Computed values

At the r²SCAN level, Li14MnO8H (Cm) shows a net moment of 0.0 μB per atom. According to r2SCAN+rVV10, C15 LaOs2 (Fd-3m) has a net moment of 0.0 μB per atom.